We ran HSE06 hybrid DFT on NaAlSnTe3Se in P1 and found that its computed band gap is 2.1 eV.

We ran DFT-LDA on ZnAlCl4 in P-1 and found that its mean electron mass is 0.65 electron masses.